Simulation summary

| Crystal | Space group | Case | Functional | Remark | Result | measured |
|---|---|---|---|---|---|---|
| orthorhombic LaScO3(001) surface | - | 5.6-Å-thick slab | DFT-PBE | doubtful: it includes the strain energy of another functional's geometry | E_surf 1.06 J/m² | - |
| BiInSe3 | R3m, rhombohedral | - | DFT (LDA) | doubtful | electron effective mass 0.22 m_0 | - |
| CdZnS2(11-20) surface | R3m, rhombohedral | 3.9-Å-thick slab | DFT (LDA) | - | electron affinity 3.83 eV | - |
| RbInS2(110) surface | I-42d, tetragonal | 5.2-Å-thick slab | HSE06@PBE | - | computed band gap 3.66 eV | - |
| rutile VO2(100) surface | - | 6.8-Å-thick slab | RPBE | doubtful: it includes the strain energy of another functional's geometry | E_surf 0.36 J/m² | - |
| SrMgSe2 | R-3m, rhombohedral | Br dopant on a Se site (Br_Se), biaxially strained by -1.5% in the (0001) plane ({111} in cubic notation), 25% replaced by bromine | r2SCAN+D3(BJ) | - | net spin magnetic moment per cell 0.982 μ_B; highest spin moment of any atom 0.131 μ_B | - |
| monoclinic Ga2O3(100) surface | - | 17.9-Å-thick slab | DFT (LDA) | - | E_vac − E_VBM 7.35 eV | - |
| 2H-GaP(11-20) surface | - | 5.7-Å-thick slab | WC | - | electron affinity 4.62 eV | GaP (cubic, F-43m): electron affinity = 3.8 eV |
| In2GaAl2As5(11-20) surface | R3m, rhombohedral | 8.3-Å-thick slab | PBEsol+D3(BJ) | doubtful: it includes the strain energy of another functional's geometry | E_surf 0.91 J/m² | - |
| Nb2CN | P-6m2, hexagonal | Sb dopant on a Nb site (Sb_Nb), doped with 5.56% antimony | DFT-PBEsol | - | cell length a 2.994 angstrom; lattice constant c 5.724 angstrom; ⟨d_NN⟩ (dopant site, 6-fold coordination) 2.419 angstrom; volumetric strain based on volume per atom 1.597 % | - |
| TiTaSi4 | F222, orthorhombic | neutral antisite Si on the Ta sublattice (Si_Ta), 48-atom simulation cell | DFT (r2SCAN) | - | electronic DOS in a window of about ±0.4 eV centered on the Fermi energy 0.324 states/eV per atom | - |
| Cu3Ge | P-6m2, hexagonal | neutral antisite Cu on the Ge sublattice (Cu_Ge), 36-atom simulation cell | DFT-PBEsol | doubtful | electronic DOS in a window of about ±0.4 eV centered on the Fermi energy 0.321 states/eV per atom | - |
| SiSe2 | Ibam, orthorhombic | neutral Se vacancy (V_Se), supercell size: 48 atoms, chemical potential limit: Si-rich | DFT (LDA) | - | defect formation energy 1.54 eV | - |
| Rb4HCl3 | P4/mmm, tetragonal | - | DFT-PBEsol | - | cell length a 4.573 angstrom; lattice constant c 12.84 angstrom; ρ 2.778 g/cm3; average nearest-neighbor distance ⟨d_NN⟩ 3.157 angstrom; shortest interatomic distance 3.088 angstrom | - |
| InGa4P4Sb | Cm, monoclinic | neutral antisite In on the P sublattice (In_P) (site 2 of 4), relative to the pure elements, supercell of 30 atoms | DFT-PBE | doubtful | defect formation energy 2.43 eV | - |
| Pd2InSb(100) surface | Pmn2_1, orthorhombic | 3.9-Å-thick slab | DFT-PBEsol | - | computed band gap 0.00 eV | - |
| 3C-SiC | F-43m, cubic | - | DFT-PBE | - | formation enthalpy -0.27 eV/atom | formation enthalpy = -65.3 kJ/mol (β, cubic, 298 K) |
| CaMnBi2(100) surface | P4/nmm, tetragonal | 6.8-Å-thick slab | DFT-PBE | not the ground state | average nearest-neighbor distance ⟨d_NN⟩ 2.983 angstrom; geometric slab thickness excluding atomic radii 4.868 angstrom; shortest interatomic distance 2.665 angstrom | - |
| TaWN2 | Pmm2 | Hf substituting for W, under +1% of biaxial strain in the (010) plane ({11-20} on the underlying hexagonal axes), 12.5% Hf | DFT (LDA) | - | electronic DOS in a window of about ±0.4 eV centered on the Fermi energy 0.344 states/eV per atom | - |
| C | R-3m, rhombohedral | two-dimensional crystal, 4 ML | r2SCAN+rVV10 | - | energy of cleavage 0.38 J/m² | - |
| Zn5S4Se(100) surface | Imm2, orthorhombic | 3.8-Å-thick slab | DFT (LDA) | - | E_vac − E_VBM 6.10 eV | - |
| InGa2Al2PAs4 | Cm, monoclinic | - | GFN1-xTB (tight binding) | - | cell volume per atom 23.0 Å³/atom | - |
| SnGeSi2O8 | C2, monoclinic | - | PBE0 | - | computed band gap 5.55 eV | - |
| CoWP(001) surface | Pnma, orthorhombic | 10.0-Å-thick slab | DFT-PBEsol | doubtful: the average over energy may be far from the value at the Fermi level itself, and can even change the other way | electronic DOS in a window of about ±0.2 eV centered on the Fermi energy 0.638 states/eV per atom | - |
| In5GaAs6 | Cm, monoclinic | - | SevenNet-l3i5+D3(BJ) (machine-learned potential) | - | bulk elastic modulus 56 GPa | - |
| BiSb3Se4Te2 | Pm, monoclinic | two-dimensional crystal, 2 ML | DFT (LDA) | doubtful | electron affinity 4.86 eV | - |
| WCrO4 | P-42_1m, tetragonal | neutral W vacancy (V_W), 24-atom simulation cell | DFT-PBEsol | doubtful: the average over energy may be far from the value at the Fermi level itself, and can even change the other way | electronic DOS in a window of about ±0.4 eV centered on the Fermi energy 0.258 states/eV per atom; spin polarisation near the Fermi level -44.43 % | - |
| HfZr6C2N5 | P1, triclinic | neutral N vacancy (V_N) (site 5 of 5), 28-atom simulation cell | DFT-PBE | - | mean outward displacement of first-shell atoms from the defect site 0.065 angstrom; maximum displacement of a host atom from its unrelaxed position 0.078 angstrom | - |
| BAl2As2Sb(100) surface | Imm2, orthorhombic | 7.8-Å-thick slab | TPSS | - | electron affinity 4.50 eV | - |
| SrCu2As2 | P-3m1, trigonal | S dopant on an As site (S_As), doped with 8.33% sulfur | DFT (r2SCAN) | - | electronic DOS in a window of about ±0.4 eV centered on the Fermi energy 0.625 states/eV per atom | - |
| InGaSSe | R3m, rhombohedral | two-dimensional crystal, 4 ML | PBE+D3(BJ) | - | average nearest-neighbor distance ⟨d_NN⟩ 2.508 angstrom; thickness between the outermost atoms 29.02 angstrom; average layer spacing d_avg 8.003 angstrom | - |
| ScInN2(11-20) surface | P3m1, trigonal | 3.6-Å-thick slab | DFT-PBEsol | doubtful: it includes the strain energy of another functional's geometry | E_surf 1.40 J/m² | - |